First-principles data

formula, system, functional, remark, segregation energy from an interstitial site in bulk Al3Sc (negative if bound) (mean per solute atom) [eV]
S at the asymmetric 35.4° grain boundary (1 -4 1)/(-11 -4 5) (Σ27) in L12 Al3Sc, "lowest arrangement found, 1.88 solute atoms per nm²", r2SCAN, "not checked against measurements; the solute changed the boundary's structure; counted from an added atom in the bulk, though it's lower there on a host's site; a lower structure may exist", -3.81